formula; theory; remark; result
H at an interstitial site in amorphous Sn-Zn oxide (Sn:Zn = 1:1 at. ratio); HSE06 (relaxed in HSE06); "a learned potential made the glass; not checked against measurements; the RPA puts such levels lower in energy"; standard deviation over sites of the transition level (+1/-1, counting only the hydride at -1) 0.18 eV
missing oxygen atom in amorphous In-Sn-Zn oxide with In, Sn and Zn in the atomic ratio 1:1:1; HSE06 (relaxed in HSE06); "a learned potential made the glass; not checked against measurements; the RPA puts such levels lower in energy; leaves out sites that trap nothing; some of its traps are shallow in r2SCAN, and may ionise in a larger cell"; "standard deviation over sites of the transition level (+2/0) 0.42 eV; standard deviation over sites of the transition level (+2/0, after any downhill hop at each charge) 0.34 eV; standard deviation over sites of the transition level (+2/0, with both charges kept at one site) 0.33 eV"
interstitial hydrogen in amorphous indium gallium tin oxide (In:Ga:Sn = 1:1:1); DD-PBE0; "a learned potential made the glass; not checked against measurements"; standard deviation over sites of the transition level (+1/-1, counting only the hydride at -1) 0.18 eV
one N atom replacing one O atom in amorphous Ga-Zn oxide (Ga:Zn atomic ratio 1:1); r2SCAN; "a learned potential made the glass; not checked against measurements, and a related check on crystals missed"; "standard deviation over sites of the transition level (+1/-1) 0.29 eV; standard deviation over sites of the transition level above valence band (+1/-1) 0.26 eV"
O vacancy holding one H in amorphous Ga-Sn oxide (Ga:Sn = 1:1); r2SCAN; "a learned potential made the glass; not checked against measurements; the RPA puts such levels lower in energy; some of its traps are shallow in r2SCAN, and may ionise in a larger cell; at some sites another trap is over 1 eV lower"; "standard deviation over sites of the transition level (+1/-1) 0.31 eV; standard deviation over sites of the transition level (+1/-1, after any downhill hop at each charge) 0.41 eV"
substitutional chlorine impurity (Cl_O) in amorphous In-Ga-Zn-O of composition In:Ga:Zn = 3:2:1; HSE06 (relaxed in HSE06); "a learned potential made the glass; not checked against measurements; some of its traps are shallow in r2SCAN, and may ionise in a larger cell"; standard deviation over sites of the transition level (+1/-1) 0.27 eV
missing oxygen atom in amorphous In-Sn-Zn oxide with In, Sn and Zn in the atomic ratio 4:1:1; HISS; "a learned potential made the glass; not checked against measurements; some of its traps are shallow in r2SCAN, and may ionise in a larger cell; leaves out sites that trap nothing; at some sites another trap is over 1 eV lower"; "standard deviation over sites of the transition level (+2/0) 0.46 eV; standard deviation over sites of the transition level (+2/0, after any downhill hop at each charge) 0.40 eV; standard deviation over sites of the transition level (+2/0, with both charges kept at one site) 0.36 eV"
an O vacancy holding one H in amorphous Ga-Sn-Zn oxide (Ga:Sn:Zn = 1:2:4); r2SCAN; "a learned potential made the glass; not checked against measurements; the RPA puts such levels lower in energy; some of its traps are shallow in r2SCAN, and may ionise in a larger cell; at some sites another trap is over 1 eV lower"; "standard deviation over sites of the transition level (+1/-1) 0.19 eV; standard deviation over sites of the transition level (+1/-1, after any downhill hop at each charge) 0.27 eV"